Simulation summary

[DFT (r2SCAN)] InGaZnO₄ (amorphous, quench rate = 3 K/ps), metal with a share of the trapped electrons at interstitial H (charge -1; with two electrons trapped on metals) (remark: such values missed their lab check, which had only other elements; a learned potential made the glass; some sites may ionize in a larger cell; some sites aren't minima in HSE06; most sites include a lasting rearrangement of the glass; most sites are probably less stable than at charge +1): size of the quadrupole coupling C_Q of ¹¹⁵In (mean over 28 sites where that is In) = 298 MHz, size of the quadrupole coupling C_Q of ¹¹⁵In (lowest of 28 sites where that is In) = 111 MHz, size of the quadrupole coupling C_Q of ¹¹⁵In (highest of 28 sites where that is In) = 496 MHz, scatter (1σ) of the size of the quadrupole coupling C_Q of ¹¹⁵In (over 28 sites where that is In) = 93 MHz, size of the quadrupole coupling C_Q of ¹¹⁵In (mean over the 6 sites where it's bonded to 3 O) = 308 MHz, size of the quadrupole coupling C_Q of ¹¹⁵In (mean over the 16 sites where it's bonded to 4 O) = 320 MHz